Calculated properties

CdCl2-type NiCl2 (R-3m), Se substituting for Cl, under -4.5% of biaxial strain in the (0001) plane, 12.5% Se by PBE -> net spin moment of the cell 7 μB, largest spin moment on one atom 1.433 μB